DFT-PBEsol predicts that a V_Zr⁰ center (8-fold site) in TiZr2HfO8 (I-4, tetragonal) (24-atom supercell) has a mean outward NN displacement Δr around the defect of 0.209 angstrom and a maximum atomic displacement in the host lattice of 0.476 angstrom.